According to r²SCAN+SOC, Ga substituting for In in Ti6In2N in P4/mmm (1 in 8) has a N(E) within ~0.4 eV of E_F of 1.040 states/eV per atom.
At the hybrid DFT (HSE06) level, InGaAl2P4 in Amm2 shows a theoretical largest gap near E_F of 2.156 eV and a theoretical E_gap (HOMO-LUMO) of 2.156 eV.
According to AM05, a Fe2Co2Ni(11-20) slab in R3m (6.2 Å film) (remark: doubtful: it includes the strain energy of another functional's geometry) has a specific surface energy of 3.12 J/m².
At the DFT (PBEsol) level, a VMn2Co(110) slab in Fm-3m (6.0 Å film) (remark: doubtful) shows a work function φ of 4.86 eV.
According to r²SCAN+rVV10, LaRh6Sn4 in P-6m2 has a ΔH_f of -0.61 eV atom⁻¹.
According to MACE-MPA-0 (machine-learned potential), Sb on the Ge site (Sb_Ge) in Ta6AlGe in Pm-3 (1 in 4) has a substitution energy of 0.50 eV.
At the DFT (PBEsol) level, Al on the Si site (Al_Si) in Co3Si2 in P-3m1 (1 in 12) shows a N(E) within ~0.4 eV of E_F of 0.601 states/eV per atom.
According to DFT (r2SCAN), Au on the Mo site (Au_Mo) in D019 MoCo3 (1 in 6) has a unit-cell parameter a of 5.081 Å, a c of 4.138 Å, an average bond length at the dopant site (12 nearest neighbors) of 2.572 Å and a change in average atomic volume of 1.932 %.
At the hybrid DFT (HSE06) level, W on the Mo site (W_Mo) (site 1 of 2) in α-NiMoO4 (25% W) shows a unit-cell parameter a of 9.605 Å, a unit cell dimension b of 8.781 Å, a c of 7.654 Å, an average bond length at the dopant site (4 nearest neighbors) of 1.818 Å and a change in average atomic volume of 0.211 %.
According to DFT (r2SCAN), Fe on the Al site (Fe_Al) (next to 1 C and 3 N) in Al8C3N4 in R-3m (1 in 24) has a unit-cell parameter a of 3.221 Å, a c of 55.35 Å, an average bond length at the dopant site (4 nearest neighbors) of 2.034 Å and a change in average atomic volume of 0.427 %.
At the DFT (r2SCAN) level, a neutral vacant Mg site (Va_Mg) (site 1 of 3) in Mg3CdZn2Se6 in Cm (36-atom cell) (remark: doubtful: the moment doesn't fit the electron count, so bands are partly filled on this k-mesh) shows a cell spin magnetic moment of 1.873 μ_B and a maximum site-projected spin moment of 0.264 μ_B.
At the DFT (r2SCAN) level, LaFeSn3 in I4mm shows a unit-cell parameter a of 4.689 Å and a c of 10.90 Å.